Simulation summary

compound & system & theory & remark & shortest O-Hf bond distance [Å] & max. O-Hf bond distance [Å] & hydrogen-bond distance to the H of the donor O–H group [Å] \\
\hline
aminated monoclinic HfO2(001), with 3.8 bridging NH2 and 3.8 bridging OH per nm² & surface O atom (bonded to 2 Hf; accepting an H bond from O; 0.4 Å below the surface's top heavy atom; one of 4 alike) & r2SCAN+rVV10 & the surface is metastable, as it has a lower form & 1.98 & 2.02 & 1.71 \\